Simulation summary

At the scalar-relativistic Hartree-Fock level, the O + Cs system (two neutral atoms in free space) (state: lowest found, energy reference: free atoms) (remark: not checked against measurements) shows a pair interaction energy at an interatomic distance of 0.5 Å of 877.0 eV, a pair interaction energy at an interatomic distance of 0.6 Å of 504.2 eV, a pair interaction energy at an interatomic distance of 0.7 Å of 310.0 eV, a pair interaction energy at an interatomic distance of 0.8 Å of 196.8 eV, a pair interaction energy at an interatomic distance of 0.9 Å of 123.0 eV and a pair interaction energy at an interatomic distance of 1 Å of 75.07 eV.

At the scalar-relativistic Hartree-Fock level, the La + Ta system (two neutral atoms in free space) (state: lowest found, energy reference: free atoms) (remark: not checked against measurements; lacks spin-orbit coupling, which matters here) shows a pair interaction energy at an interatomic distance of 1.1 Å of 204.6 eV, a pair interaction energy at an interatomic distance of 1.2 Å of 134.6 eV, a pair interaction energy at an interatomic distance of 1.3 Å of 88.98 eV, a pair interaction energy at an interatomic distance of 1.4 Å of 58.89 eV, a pair interaction energy at an interatomic distance of 1.5 Å of 38.57 eV and a pair interaction energy at an interatomic distance of 1.6 Å of 25.08 eV.

At the scalar-relativistic ωB97M-V level, the Mg + Bi system (two neutral atoms in free space) (state: lowest found, energy reference: free atoms) (remark: not checked against measurements) shows a pair interaction energy at an interatomic distance of 0.25 Å of 9417.8 eV, a pair interaction energy at an interatomic distance of 0.3 Å of 6065.3 eV, a pair interaction energy at an interatomic distance of 0.35 Å of 4106.4 eV, a pair interaction energy at an interatomic distance of 0.4 Å of 2880.8 eV, a pair interaction energy at an interatomic distance of 0.45 Å of 2065.8 eV and a pair interaction energy at an interatomic distance of 0.5 Å of 1508.1 eV.

According to scalar-relativistic LDA, an isolated pair of neutral Si and Ga atoms (lowest electronic state found, relative to the separate atoms) (remark: not checked against measurements) has a pair interaction energy at an interatomic distance of 1.1 Å of 40.76 eV, a pair interaction energy at an interatomic distance of 1.2 Å of 26.62 eV, a pair interaction energy at an interatomic distance of 1.3 Å of 17.11 eV, a pair interaction energy at an interatomic distance of 1.4 Å of 10.54 eV, a pair interaction energy at an interatomic distance of 1.5 Å of 5.990 eV and a pair interaction energy at an interatomic distance of 1.6 Å of 2.861 eV.